Formula  Space group  Method  Net moment [μB per atom]
Ce2Co3Si5  Ibam  r²SCAN  0.0
Ac2CeTl3Te6  C2/m  r²SCAN+rVV10  0.1
Ti6C3P  P21/m  r²SCAN  0.0
MnAg2SrS4  I-42m  r²SCAN  0.4
NpLa2Na3Te6  C2/m  r²SCAN+rVV10  0.0
MnBiAgCl6  P-31c  r²SCAN+U+rVV10  0.0
GdCO3F  P-62m  r²SCAN  1.2
MnPd4Sb  C2/m  r²SCAN  0.0
PtCuLi2O4  P2/m  r²SCAN  0.0
VBaTlF6  P3m1  r²SCAN+U  0.2
CuGeF5  Immm  r²SCAN  0.0
CuN4O10  P21/m  r²SCAN+rVV10  0.0